First-principles data

Compound, Space group, Method, Magnetic moment [μB/atom]
lanthanum iron silicide LaFe2Si, R3m, GGA-PBEsol, 0.43